DFT results

the gas-phase dissociation SiHMe(OEt)⁺ → SiHMe + OEt⁺ (rearranged) was studied in ωB97M-V//ωB97X-D3(BJ) (remark: not checked against measurements), where its dissociation energy D_0 equals 3.64 eV.
the PF$_{2}$* → PF* + F* step on ruthenium/silicon-terminated CsCl-type RuSi(110) was studied in optB88-vdW//rev-vdW-DF2 (remark: not checked against measurements), where its surface reaction energy ΔE, each adsorbate in its own cell equals 0.02 eV.
a substrate-free film of 5 cation planes cleaved parallel to (111) from a rhombohedral HfO$_{2}$ crystal (R3) (per 44 Å² surface cell, 1 O replaced with F on the negative polar face and as many F⁻ added to the positive one, axes of the 5.1 × 5.1 × 5.1 Å cell) was studied in r2SCAN+rVV10 (remark: not checked against measurements; it may have no barrier to the lower form; only metastable), where its effective coordination number in cation layer 1, counted from the positively polarized surface equals 5.9, its effective coordination number in cation layer 2, counted from the positively polarized surface equals 6.8, its effective coordination number in cation layer 3, counted from the positively polarized surface equals 6.7, its effective coordination number in cation layer 4, counted from the positively polarized surface equals 6.8 and its effective coordination number in cation layer 5, counted from the positively polarized surface equals 6.0.
an isolated neutral Ru–Re atom pair (lowest electronic state found, relative to the separated-atom limit) was studied in scalar-relativistic CCSD(T) (remark: not checked against measurements), where its interaction energy at a separation of 0.35 Å equals 10948.7 eV and its interaction energy at a separation of 0.4 Å equals 7495.1 eV.
wurtzite Al0.75Sc0.25N with Ca on 2.08% of the cation sites and Si on 2.08% of the cation sites (stress-free, one quasi-random Al34Sc12SiCaN48 cell) was studied in r2SCAN meta-GGA, where its √(C$_{33}$^D/ρ) equals 9.37 km s⁻¹.
Tetrakis(dimethylamido)hafnium adsorbed on clean TiN(100) (lateral cell area: 1.16 nm²) was studied in r2SCAN+rVV10, where its closest Hf···N contact, Hf of the molecule to N of the surface equals 2.29 Å, its closest N···Ti contact, N of the molecule to Ti of the surface equals 2.28 Å, its Δd$_{max}$(Hf–N)/d$_{0}$ upon adsorption equals 8 % and its adsorbate net charge from Bader analysis equals -0.21 e.
the gas-phase dissociation Hf(CH2tBu)Cl3 → HfCl3 + CH2tBu was studied in ωB97M-V//ωB97X-D3(BJ) (remark: not checked against measurements), where its ΔE$_{diss}$(0 K) equals 3.31 eV.
Within transition-state theory on optB88-vdW//r2SCAN+rVV10, H2 adsorbed on a full inhibitor layer of butylphosphonic acid (bound by BuPO3H2 + OH* → PC4H10O3* + H2O; 4.7 per nm²) on amorphous Ta$_{2}$O$_{5}$ surface bearing 4.7 OH groups per nm² (lateral cell area 1.27 nm², under 10 Pa of gas) (remark: r2SCAN+rVV10 missed its lab check on layers' densities and losses; one patch of a glass that a learned potential made; the reference surface relaxed to a lower form; the slab has a lower form) is found to have a log10 of the equilibrium fractional coverage by the intact molecule at 250 °C, ignoring reactions of -7.2.
breakdown of Mo(PF$_{2}$)(PF$_{3}$) already adsorbed on molybdenum (110) into Mo(PF$_{3}$)* and PF$_{2}$* was studied in r2SCAN+rVV10//rev-vdW-DF2 (remark: the same calculation in rev-vdW-DF2 missed its lab check), where its intrinsic activation energy of the surface step, from the adsorbed reactant equals 0.34 eV.
Within HSE06 hybrid DFT, gallium-site iron complexed with a nitrogen vacancy in wurtzite gallium nitride [P6$_{3}$mc] (charge 0, spin 2, about Cs symmetry, nucleus: Ga with 3 N at 1.94 Å, 3.08 Å from the atom with the most spin) is found to have a C$_{Q}$(⁶⁹Ga) of 41.5 MHz, an asymmetry parameter η of 0.05, a net unpaired spin inside the atomic Voronoi polyhedron of 0.013 electrons, an integrated s spin density inside the atomic PAW sphere of 0.002 electrons, a p contribution to the site's PAW-sphere spin magnetisation of 0.004 electrons and a d contribution to the site's PAW-sphere spin magnetisation of 0.001 electrons.
polar orthorhombic (Pca21) Hf0.5Zr0.5O2 with Sc on 6.25% of the cation sites and compensating vacancies on 1.56% of the O sites ((001) film at -3% biaxial strain, one quasi-random Hf15Zr15Sc2O63 cell, uniform polarization reversal with the polar and spacer layers swapping roles) was studied in r2SCAN meta-GGA (remark: the same calculation in r2SCAN+rVV10 missed its lab check; real films switch at far lower fields), where its intrinsic coercive field for forward switching, from the steepest slope of the energy path equals 11.7 MV/cm and its theoretical intrinsic coercivity from the steepest slope of the polarization-reversal path, backward equals 11.5 MV/cm.
the gas-phase dissociative ionization e⁻ + Pt(PMe3) → Pt + PMe3⁺ + 2 e⁻ was studied in ωB97M-V//ωB97X-D3(BJ) (remark: not checked against measurements; unsure, as CCSD(T) disagrees; includes a large, rough spin-orbit shift; a ground state's spin is unsure), where its 0 K thermochemical threshold energy equals 10.67 eV.